Calculated properties

Crystal & Space group & Method & Result \\
\hline
barium chromium sulfide Ba₃Cr₂S₆ & R3̄c & DFT (r2SCAN) & elastic constant C11 108 GPa; elastic constant C12 38.0 GPa; elastic constant C13 29.1 GPa; elastic constant C33 116 GPa; elastic constant C44 27.6 GPa; elastic constant C14 5.0 GPa \\
scandium selenide Sc₃Se₂ & Pnma & DFT (r2SCAN) & elastic constant C44 74.5 GPa; elastic constant C55 51.6 GPa; elastic constant C66 68.9 GPa \\
calcium tantalum nitride Ca₅TaN₅ & Pbcm & DFT (r2SCAN) & elastic constant C11 161 GPa; elastic constant C12 35.7 GPa; elastic constant C13 74.4 GPa; elastic constant C22 180 GPa; elastic constant C23 57.2 GPa; elastic constant C33 170 GPa \\
Mg-Zr-Ru-Rh compound MgZrRuRh & P4mm & DFT (r2SCAN) & elastic constant C11 275 GPa; elastic constant C12 108 GPa; elastic constant C13 89.2 GPa; elastic constant C33 244 GPa; elastic constant C44 57.2 GPa; elastic constant C66 77.1 GPa \\
Mo-Ir compound Mo₃Ir₅ & Amm2 & DFT (r2SCAN) & elastic constant C11 676 GPa; elastic constant C12 197 GPa; elastic constant C13 216 GPa; elastic constant C22 650 GPa; elastic constant C23 187 GPa; elastic constant C33 607 GPa \\
Bi2Pd3RhO8 & P-1 & DFT (r2SCAN) & elastic constant C24 8.6 GPa; elastic constant C25 2.4 GPa; elastic constant C26 -1.4 GPa; elastic constant C34 33.6 GPa; elastic constant C35 -5.5 GPa; elastic constant C36 -2.9 GPa \\
A15 Nb₃Ga & - & DFT (r2SCAN) & elastic constant C11 271 GPa; elastic constant C12 122 GPa; elastic constant C44 24.5 GPa \\
SrCa8Ir2 & C2/m & DFT (r2SCAN) & elastic constant C11 27.9 GPa; elastic constant C12 18.0 GPa; elastic constant C13 12.5 GPa; elastic constant C22 46.9 GPa; elastic constant C23 21.1 GPa; elastic constant C33 25.2 GPa \\
GeSe2 & Fdd2 & r²SCAN+rVV10 & elastic constant C11 46.1 GPa; elastic constant C12 11.1 GPa; elastic constant C13 16.2 GPa; elastic constant C22 59.1 GPa; elastic constant C23 7.9 GPa; elastic constant C33 24.3 GPa \\
strontium aluminum telluride SrAl₂Te₄ & Cccm & r²SCAN+rVV10 & elastic constant C44 10.1 GPa; elastic constant C55 18.7 GPa; elastic constant C66 22.0 GPa \\
C₉H₈AgN₅O₃S₂ & P2₁ & r²SCAN+rVV10 & elastic constant C11 19.4 GPa; elastic constant C12 9.6 GPa; elastic constant C13 12.5 GPa; elastic constant C22 31.4 GPa; elastic constant C23 17.2 GPa; elastic constant C33 26.8 GPa \\
calcium gallium tin oxide CaGa₂SnO₆ & R3̄ & DFT (r2SCAN) & elastic constant C11 298 GPa; elastic constant C12 110 GPa; elastic constant C13 50.1 GPa; elastic constant C33 151 GPa; elastic constant C44 38.2 GPa; elastic constant C14 -0.6 GPa \\
manganese hafnium sulfide Mn₂HfS₄ & P4₁22 & DFT (r2SCAN) & elastic constant C11 113 GPa; elastic constant C12 42.0 GPa; elastic constant C13 59.7 GPa; elastic constant C33 95.2 GPa; elastic constant C44 36.9 GPa; elastic constant C66 18.6 GPa \\
zirconium telluride ZrTe₃ & P2₁/m & r²SCAN+rVV10 & elastic constant C11 114 GPa; elastic constant C12 9.5 GPa; elastic constant C13 9.2 GPa; elastic constant C22 79.1 GPa; elastic constant C23 15.2 GPa; elastic constant C33 48.3 GPa \\
β-OsP₄ & - & DFT (r2SCAN) & elastic constant C44 158 GPa; elastic constant C55 158 GPa; elastic constant C66 153 GPa; elastic constant C14 -8.4 GPa; elastic constant C15 -0.7 GPa; elastic constant C16 1.0 GPa \\
scandium palladium aluminum silicide Sc₃PdAl₃Si₂ & P6̄2m & DFT (r2SCAN) & elastic constant C11 199 GPa; elastic constant C12 67.4 GPa; elastic constant C13 73.5 GPa; elastic constant C33 205 GPa; elastic constant C44 100 GPa \\